First-principles data

With r2SCAN, we obtain for Sr₃Ga₂O₆ (space group I4/mmm) a calculated gap's slope with the logarithm of the volume of -4.76 eV, a gap's slope with pressure of 37.8 meV per GPa and a calculated least direct gap's slope with the logarithm of the volume of -5.02 eV.